formula	system	functional	remark	segregation energy from a substitutional site in bulk MoSi2 (negative if bound) (most stable site) [eV]
P substituting for Si at the coincidence interface of tetragonal MoSi2(110) with Ta-terminated WC-type TaN(0001)	Γ = 1/0.71 atoms/nm², 4:9 interface supercell, twisted by 0.1°, TaN lattice strained 2.8% and 2.5%	r²SCAN	not checked against measurements; an idealized interface, with no sites tried inside the TaN	-0.43
S substituting for Si at the (103)[010] symmetric tilt grain boundary in C11b MoSi2	one solute atom per 0.99 nm²	RPBE	not checked against measurements	-0.31